Computed values

| crystal | symmetry | functional | V/N [Å^3/atom] |
|---|---|---|---|
| BiGaO₅C | P2₁/c, no. 14 | r2SCAN+rVV10 | 12.6 |
| Sn₂In₂O₅ | P2₁/c, no. 14 | r2SCAN+rVV10 | 16.2 |
| CrIn₂Te₆ | C2/m, no. 12 | r2SCAN+rVV10 | 32.9 |
| MoOBr₂ | C2/c, no. 15 | r2SCAN+U+rVV10 | 25.9 |